Simulation summary

Task: estimate the SevenNet-0+D3(BJ) (machine-learned potential) result for Mg4Hf2SnSiN8 (space group P1) (remark: without LO-TO splitting).
Answer: highest Γ-point phonon frequency 791 cm⁻¹

Q: What does DFT-PBEsol give for ordered Sn0.75Ge0.25 (space group C2/m) ([100] axis strained uniaxially by +1.5%)?
A: The longest Sn–X distance (X = first-shell neighbor) is 3.125 angstrom and the ⟨ε⊥⟩ is -0.484 %.

Q: What does DFT (r2SCAN) give for TiW2 (space group Fmmm)?
A: The near-Fermi-level density of states (DOS, window half-width ≈ 0.2 eV) is 0.923 states/eV per atom and the avg. Fermi velocity vF is 4.761 10⁵ m/s.

Task: estimate the DFT-PBE result for Cs2NaCoF6 (space group Fm-3m) (-1.5% uniaxial strain along [111]).
Answer: theoretical band gap 0.00 eV

Task: estimate the DFT-PBE result for MnRu3 (space group Cmmm).
Answer: theoretical band gap 0.00 eV

Task: estimate the DFT (LDA) result for ThOs2Si2 (space group I4/mmm) (uniaxial [001] strain of +3%, laterally clamped).
Answer: near-Fermi-level density of states (DOS, window half-width ≈ 0.2 eV) 0.555 states/eV per atom

Task: estimate the GW (G₀W₀@PBE) result for Ga3PAs2 (space group I-4m2).
Answer: theoretical smallest valence-to-conduction band gap at the same k-point 1.366 eV

Q: What does DFT-PBEsol give for a sheet of GaSe?
A: The theoretical band gap is 2.10 eV.

Q: What does DFT (r2SCAN) give for ordered Ge0.5Si0.5O2 (space group F-43m) (remark: doubtful)?
A: The theoretical band gap is 5.06 eV.

Q: What does DFT-PBEsol give for SiO2 (space group Cmcm) (+1% biaxial strain in the (100) plane) (remark: doubtful)?
A: The hole effective mass (harmonic mean over directions) is 1.785 m₀.

Q: What does PET-OMat-S (machine-learned potential) give for MoGe2C3 (space group P6_3mc)?
A: The Hill-averaged shear modulus GH is 85.19 GPa, the E_Hill is 219.8 GPa, the stiffness matrix element C11 is 300.3 GPa, the stiffness matrix element C12 is 119.0 GPa, the stiffness matrix element C13 is 89.25 GPa and the stiffness matrix element C33 is 376.3 GPa.

Task: estimate the GW (G₀W₀@PBE) result for ScGaO3 (space group R32) (with the lattice vectors of InGaO3).
Answer: theoretical smallest valence-to-conduction band gap at the same k-point 4.662 eV

Task: estimate the CHGNet 0.3.0 (machine-learned potential) result for Ba2FeNbO6 (space group P4/mmm) (-0.8% (110) biaxial strain).
Answer: strain energy Es 1.136 meV/atom and direction-averaged in-plane stress σip (positive for tension) -1.601 GPa

Task: estimate the DFT (r2SCAN) result for LiHNb2O6 (space group R3).
Answer: formation energy per atom -2.37 eV atom⁻¹

Q: What does DFT-PBEsol give for Pb3Ga5 (space group C222)?
A: The near-Fermi-level density of states (DOS, window half-width ≈ 0.2 eV) is 0.436 states/eV per atom.

Task: estimate the DFT (LDA) result for ordered Sn0.5Si0.5O2 (space group C2).
Answer: volume per atom 15.7 Å^3/atom

Q: What does DFT-PBEsol give for TiTa2MoAl8 (space group Imm2)?
A: The near-Fermi-level density of states (DOS, window half-width ≈ 0.4 eV) is 0.521 states/eV per atom.

Task: estimate the MACE-MPA-0 (machine-learned potential) result for YAlO3 (space group R-3c).
Answer: minimum optical phonon frequency ω_min at the Γ point (imaginary modes negative) 50.48 cm⁻¹

Q: What does mBJ give for ordered Mg0.5Cd0.5Se (space group R3m)?
A: The theoretical smallest valence-to-conduction band gap at the same k-point is 2.346 eV.

Q: What does r²SCAN+SOC give for LuOs3B2 (space group P6/mmm) (-0.8% biaxial strain in the (10-10) plane)?
A: The near-Fermi-level density of states (DOS, window half-width ≈ 0.2 eV) is 0.509 states/eV per atom.

Q: What does DFT-PBE give for ZrSnSe4 (space group P-4m2)?
A: The formation energy per atom is -0.65 eV atom⁻¹.

Task: estimate the DFT-PBEsol result for a sheet of GaS (remark: doubtful).
Answer: hole effective mass (harmonic mean over directions) 0.985 m₀

Q: What does DFT-PBEsol give for ordered W0.75Mo0.25O3 (space group Cm) (at a pressure of 5 GPa)?
A: The theoretical smallest valence-to-conduction band gap at the same k-point is 1.040 eV.

Task: estimate the DFT-PBEsol result for Ba4As3 (space group I-43d) ([001] axis strained uniaxially by -1.5%).
Answer: theoretical band gap 0.00 eV